First-principles data

r²SCAN predicts that rhombohedral RbCdF3 (R-3) has a static dielectric constant of 5.5. r²SCAN gives cubic LiSrAlH6 (F-43m) a static dielectric constant of 9.6. r2SCAN+rVV10 gives tetragonal NaTlBr4 (I-42m) a static dielectric constant of 7.6. r2SCAN+rVV10 gives monoclinic RbGaAl2Te5 (Cm) a static dielectric constant of 10.1. HSE06 gives rhombohedral CsIn(CO3)2 (R-3) a static dielectric constant of 7.2. r²SCAN predicts that orthorhombic MgBeBr4 (Cmcm) has a static dielectric constant of 8.3. r²SCAN gives trigonal SrTh2N2F4 (P-3m1) a static dielectric constant of 14.5. r2SCAN+rVV10 predicts that monoclinic KBSe2 (C2/c) has a static dielectric constant of 8.5. r²SCAN gives monoclinic Li2TaSbO6 (P2/c) a static dielectric constant of 23.6. r2SCAN+rVV10 predicts that rhombohedral TlScTe2 (R-3m) has a static dielectric constant of 24.7. r2SCAN+rVV10 predicts that trigonal Cs2TeO3 (P321) has a static dielectric constant of 7.5. HSE06 predicts that trigonal ordered K1.5Na0.5PO3F (P-3m1) has a static dielectric constant of 6.6. HSE06 predicts that hexagonal LiZnSb has a static dielectric constant of 26.7. r2SCAN+rVV10 gives monoclinic BiC2O3 (C2/m) a static dielectric constant of 14.9. r²SCAN predicts that hexagonal ScTa3O6 (P6322) has a static dielectric constant of 14.7. r2SCAN+rVV10 predicts that Sn6SiF16 (C2/c) has a static dielectric constant of 16.9.